Simulation summary

Task: estimate the WC result for tetragonal Cu8Si (I4/mmm, tetragonal) (remark: doubtful: the k-mesh, or the interpolation on it, may be too coarse).
Answer: N(E) within ~0.2 eV of EF 0.272 states/eV per atom

Task: estimate the MACE-MPA-0 (machine-learned potential) result for trigonal NbGe2O6 (P-31m, trigonal).
Answer: lowest optical-branch frequency at the BZ center (negative for an imaginary mode) 134.7 cm-1

Task: estimate the mBJ result for monoclinic Ca3MgTe4O16 (C2, monoclinic).
Answer: computed Eg 3.57 eV

Q: What does HSE give for cubic RbKHgSb (F-43m, cubic) (remark: doubtful: it includes the strain energy of another functional's geometry)?
A: The ΔHf is -0.25 eV atom⁻¹.

Task: estimate the r²SCAN result for orthorhombic Co3RuPtNi3 (Fmmm, orthorhombic).
Answer: total magnetic moment per atom 1.29 Bohr magnetons per atom

Task: estimate the EAM (force field) result for orthorhombic MoWCo4Ni2 (Cmmm, orthorhombic) (+2.4% (010) biaxial strain) (remark: doubtful: it relaxed to a cell whose proportions differ from the given one's by over 8%).
Answer: energy relative to the unstrained structure 4.610 meV atom⁻¹ and mean in-plane stress σ∥ (positive = tensile) 2.005 GPa

Task: estimate the PBEsol+DMFT result for tetragonal Fe2Co2Al3Si (P4mm, tetragonal).
Answer: maximum long-time d-shell magnetic moment in the paramagnetic phase 0.469 μB, largest instantaneous d-shell magnetic moment 1.669 μB and quasiparticle mass renormalization 1.473

Q: What does r²SCAN give for β-BiFeO3 (Pnma, orthorhombic) (remark: not the ground state)?
A: The highest spin moment of any atom is 4.141 μB.
In experiments on BiFeO3 (perovskite, R3c), the ordered moment is 3.7 μB (for Fe, neutron diffraction).

Q: What does vdW-DF2 give for monoclinic CdSnZn2O4 (P2/m, monoclinic)?
A: The strong optical absorption onset E_onset at 10 μm⁻¹ is 1.698 eV, the reflectance (589 nm) is 27.05 %, the index of refraction n for 589 nm light is 2.998, the absorption index k at 589 nm is 0.675, the index of refraction n for 193 nm light is 1.850 and the absorption index k at 193 nm is 1.167.

Q: What does HSE06+D3 give for triclinic CaSrP2Te3Se3 (P1, triclinic)?
A: The computed minimum direct band gap is 2.739 eV.

Q: What does r²SCAN give for orthorhombic BaPbAsCl (Pmm2, orthorhombic) (remark: doubtful)?
A: The average Fermi velocity is 3.264 10⁵ m/s.

Task: estimate the SCAN0 result for Y5AgSe8 (I-4).
Answer: computed Eg 3.28 eV

Task: estimate the PET-OMat-S (machine-learned potential) result for Co2Pt3Cu2 (R3m).
Answer: average volume per atom 13.5 A^3/atom

Q: What does GGA-PBEsol give for rhombohedral NaOH (R3m, rhombohedral)?
A: The a is 3.747 angstrom, the c lattice constant is 7.387 angstrom and the mass per unit volume is 2.218 g/cm^3.
As measured, NaOH (Cmcm) has a density of 2.03 g/cm³.

Task: estimate the PBEsol+DMFT result for tetragonal Pt5Ni4Co (P4/mmm, tetragonal) (+3.6% [110]/[001] shear strain).
Answer: maximum long-time d-shell magnetic moment in the paramagnetic phase 1.226 μB, largest instantaneous d-shell magnetic moment 1.774 μB and quasiparticle mass renormalization 1.914

Q: What does GGA-PBEsol give for TaRuCoNi (Pmmm)?
A: The total magnetic moment per atom is 0.20 Bohr magnetons per atom.